When InGa2N3 (I-4m2) (uniaxial [001] strain of +3%, laterally clamped) is calculated with r²SCAN, the calculated E_g (direct) is 0.826 eV.
We ran PBEsol on RbLi2Sb (R3m) and found that its calculated E_g (direct) is 0.351 eV.
We ran HSE06 on ordered Sc0.5In0.25Ga0.25N (Amm2) (under uniaxial strain of -1.2% in the [100] direction) and found that its calculated E_g (direct) is 3.130 eV.
We ran LC-ωPBE on Fr5CuO2Po (P4/mmm) (uniaxial [110] strain of +1.5%, laterally clamped) and found that its calculated E_g (direct) is 6.027 eV.
When Rb2CaThO4 (P2/m) is calculated with HISS, the calculated E_g (direct) is 5.359 eV.
When Ga3P2As (Pmm2) is calculated with HLE17, the calculated E_g (direct) is 1.524 eV.
We ran HSE06 on LiTlZrF6 (P312) and found that its calculated E_g (direct) is 6.874 eV.
When BaMgB2O5 (C2) is calculated with PBEsol, the calculated E_g (direct) is 4.719 eV.
We ran LDA (VWN)+SOC on Ca2AuP (Fm-3m) and found that its calculated E_g (direct) is 0.156 eV.
We ran PBEsol on KAuS2 (Pmmm) and found that its calculated E_g (direct) is 0.918 eV.
We ran B3LYP on copper(I) dicyanamide (CuC2N3) (Cmcm) (ε_biax = +2% in the (001) plane, all other strains zero) and found that its calculated E_g (direct) is 4.547 eV.
When ordered Al0.25In0.75P0.75Sb0.25 (Pm) (under uniaxial strain of -1.2% in the [100] direction) is calculated with PBE0, the calculated E_g (direct) is 1.598 eV.
We ran r²SCAN+D3(BJ)-ATM+SOC on Cs2SCl4IBr (I4mm) and found that its calculated E_g (direct) is 1.606 eV.
We ran HSE06+D3 on Sr4Cl3FAt4 (I-42m) and found that its calculated E_g (direct) is 4.116 eV.
We ran DSH on SnTiO3 (P21/m) (ε_biax = +2.4% in the (010) plane) and found that its calculated E_g (direct) is 3.903 eV.
We ran LC-ωPBE on In2Al5As4Sb3 (R3m) (on the lattice of Ga2Al5As4Sb3) and found that its calculated E_g (direct) is 4.966 eV.
Experimentally, unstrained MgSe (zinc blende, F-43m) has a band gap of 4.05 eV (300 K). When zinc-blende MgSe (F-43m) (-0.75% biaxial strain in the (110) plane) is calculated with HSE06, the calculated E_g (direct) is 3.645 eV.
When Ga2BN2P (Imm2) (under uniaxial strain of -1% in the [001] direction) is calculated with HSEsol, the calculated E_g (direct) is 2.357 eV.
When Sr4GeS5 (I4) (pressure: 2 GPa) is calculated with HSE12s, the calculated E_g (direct) is 3.377 eV.
We ran evGW0@r²SCAN on Ba2Nb2O7 (C2/m) and found that its calculated E_g (direct) is 5.976 eV.
We ran GW (G0W0 from HSE06) on BiBr3 (C2/m) and found that its calculated E_g (direct) is 4.216 eV.
We ran DD-r²SCANH on lutetium orthoniobate (LuNbO4) (Cmc21) and found that its calculated E_g (direct) is 5.437 eV.
We ran r²SCAN on lanthanum diselenide (LaSe2) (Immm) (ε_biax = +0.75% in the (010) plane) and found that its calculated E_g (direct) is 1.703 eV.
As measured, unstrained Y2O3 (Ia-3) has a band gap of 5.6 eV (approximate). When A-type yttrium sesquioxide (uniaxial [1-100] strain of +2.25%, laterally clamped) is calculated with WC, the calculated E_g (direct) is 4.242 eV.